Simulation summary

crystal  symmetry  theory  mean bond length at the Ru site for 12-fold coordination [Å]
Al5 Co2 Pt1 Ru2  C2/m, #12  r2SCAN  2.638